Computed values

According to PET-MAD-S 1.6 (machine-learned potential), Zr2PdBi3 (P-4m2) (on the lattice of Zr2PdSb3) (remark: without LO-TO splitting) has a highest zone-center phonon of 195 cm-1.